With DD-r2SCAN, we obtain for an Au_i center in beta-Si3N4 (net spin 0 μB at charge +1 and 1 μB at charge 0) a mass-weighted lattice relaxation ΔQ between the +1 and 0 charge states of 1.35 amu^½ Å and a largest shift in atomic position between the relaxed +1 and 0 charge states of 0.17 angstrom.
With r2SCAN on HSE06 geometries, we obtain for the Al_Ga–O_i complex in monoclinic Ga2O3 (charge -1, spin 1/2, on the Ga site with 6 O at a mean 2.00 Å, about C1 symmetry, nucleus: O with 3 Ga at 1.87 to 1.93 Å and 1 O at 2.13 Å, 2.13 Å from the atom with the most spin) (remark: this charge is never the stable one; in a test radical the isotropic part was over 25% off the all-electron value) a ¹⁷O hyperfine coupling (Axx + Ayy + Azz)/3 of -55.2 MHz and a ¹⁷O dipolar hyperfine coupling T (A∥ = a_iso + 2T) of -31.5 MHz.
Calculations on HfCl4 adsorbed on a full inhibitor layer of bis(dimethylamino)dimethylsilane (bound by SiMe2(NMe2)2 + H* → SiC4H12N* + C2H7N; 1.8 per nm²) on amorphous Al2O3 with 7.2 OH/nm² (1.11 nm² cell, gas at 10 Pa) with transition-state theory on optB88-vdW//r2SCAN+rVV10 (remark: not checked against measurements; one patch of a glass that a learned potential made; the slab has a lower form; with estimated vibrations) yield a log10 of the equilibrium fractional coverage by the intact molecule at 250 °C, ignoring reactions of -3.2.
Calculations on CH3N(CH3)CH2CH(CH2)O adsorbed on the Al-terminated θ-CuAl2(001) surface with rev-vdW-DF2 (remark: this method missed its lab check; the surface itself rearranges) yield a reaction energy of formation from gaseous CH4, H2O, NH3 and H2 of 2.43 eV.
With r2SCAN+rVV10, we obtain for wurtzite Al0.83Sc0.17N doped with 12.5% Y on the cation sites (stress-free, one quasi-random Al34Sc8Y6N48 cell) a c-axis longitudinal speed of sound under open-circuit conditions of 8.68 km/s.
Calculations on Cl at the Σ13 (510)[001] symmetric tilt grain boundary in fcc Cu (one solute atom per 0.98 nm²) with r²SCAN (remark: not checked against measurements) yield a segregation energy to the free surface, referenced to a substitutional solute in bulk Cu, most favourable site on either fracture surface (negative favours segregation) of -4.22 eV.
Calculations on B substituting for Al at the 180° domain wall on (10-10) in wurtzite AlN (the zigzag inversion boundary IDB*, at +4% biaxial strain across the polar axis, charge 0, one defect per 94 Å² of wall, wall moving held flat) with PBEsol on r2SCAN+rVV10 geometries (remark: not checked against measurements) yield an intrinsic domain-wall motion barrier (no defect) for the same wall area of 1.765 eV.
Calculations on an isolated pair of neutral V and Ba atoms (lowest electronic state found, relative to the separate atoms) with scalar-relativistic r2SCAN (remark: not checked against measurements) yield an energy relative to the separated atoms at R = 0.7 Å of 636.5 eV, an energy relative to the separated atoms at R = 0.8 Å of 399.5 eV and an energy relative to the separated atoms at R = 0.9 Å of 258.6 eV.
With RPBE on r2SCAN+rVV10 geometries, we obtain for one Ir atom on free-standing monolayer 1H-MoS2 with two neighbouring empty S columns (remark: not checked against measurements; a trap on the path costs more to leave; assumes that the spin changes freely; leaving the opening costs more) an energy barrier for passing through the monolayer from the landing site of 0.80 eV.
With r²SCAN, we obtain for an O atom (bonded to 2 In and 1 Ga; to 2 In and 2 Ga without the defect; 3.63 Å from the defect) at interstitial H (charge +1; as a hydroxyl; nearest metals Ga at 2.5 Å, Ga at 2.7 Å, In at 2.7 Å, In at 2.7 Å and Ga at 2.8 Å) in amorphous In-Ga oxide (In:Ga = 1:1) (remark: not checked against measurements; a learned potential made the glass; without the cell's charged background, about 0.2 eV higher per unit of positive charge; with the core hole its sign may differ) an initial-state O 1s binding energy relative to the average for oxygen in the defect-free film of 0.07 eV and an O 1s BE shift (initial state only, same atom, defective minus pristine) of -0.03 eV.
Calculations on a free-standing (001) slab of polar orthorhombic (Pca21) Hf0.5Zr0.5O2 with 6 cation layers (polar axis c, Hf and Zr in alternate planes, with 1 × (O added as a peroxide) on each face per 26 Å² cell, faces named by its polarization as cut) with r2SCAN+rVV10 (remark: not checked against measurements; the film left that phase as it relaxed, and what it became depends on the search) yield a mean bond length of peroxide O bound to 2 cations (at the polarization's positive face) of 2.20 Å and a mean Bader charge of peroxide O bound to 2 cations (at the polarization's positive face) of -0.69 e.
Calculations on a freestanding 0.66 nm (111) film of Rh (space group Fm-3m, cubic) (3 atomic layers, with 8 O atoms/nm² adsorbed in an ordered layer on the top face, 300 K, current along [10-1], by projection on atomic spheres) with r²SCAN (remark: magnetic here, unlike the bulk, perhaps spuriously; functionals differ widely on its moments) yield a ballistic conductance projected onto the O adsorbate, normalized to the total of 2.2 %, a proportion of the total ballistic conductance G_bal in atomic plane 1, counting from the top of 27.9 %, a proportion of the total ballistic conductance G_bal in atomic plane 2, counting from the top of 36.5 % and a proportion of the total ballistic conductance G_bal in atomic plane 3, counting from the top of 33.4 %.
Calculations on the reaction O-H* + Ru(tmm)(CO)3 → O-Ru(CO)3(tmm·H)* (Ru(tmm)(CO)3 = tricarbonyl(trimethylenemethane)ruthenium) at a full inhibitor layer of acetylacetone (enol) (bound by Hacac + OH* → C5H7O2* + H2O; 3.0 per nm²) on hydroxylated monoclinic ZrO2(-111) facet bearing 4.5 bridging OH groups per square nanometer (1.33 nm² cell) with r2SCAN+rVV10 (remark: not checked against measurements; from a constrained structure, not a true saddle) yield an apparent barrier (transition state vs. separated reactants) of 2.95 eV, an activation barrier from the adsorbed state of 3.42 eV and a transition-state destabilization by the inhibitor (positive if raised), inhibited minus uninhibited surface at their respective best sites of 2.72 eV.
With r²SCAN, we obtain for V_C near the interface of SiO2 on the polar faces of 4H-SiC (3.1 Å into the 4H-SiC from interface 2, the C face, (000-1), of 4H-SiC against SiO2, at a site bonded to 4 Si, Fermi level at the VBM of 4H-SiC, against graphite) (remark: one site in one model; not checked against measurements) a ΔEf, charge state +2 of 2.37 eV, a ΔEf, charge state +1 of 3.24 eV, a ΔEf, charge state -1 of 6.35 eV and a ΔEf, charge state -2 of 8.81 eV.
Calculations on gaseous Co(tBu-dad) (name: (1,4-di-tert-butyl-1,4-diazabutadiene)cobalt) with r2SCAN-D4//ωB97X-D3(BJ) (remark: not checked against measurements; a ground state's spin is unsure; not a one-electron transition, so may not be a spectrum's first strong band) yield a vertical first electron affinity of 0.77 eV.
Calculations on PF2* → PF* + F* on Al/Rh-terminated RhAl(110) with RPBE//rev-vdW-DF2 (remark: the saddle has no imaginary mode on a rigid slab) yield an activation energy from the adsorbed reactant of 0.41 eV.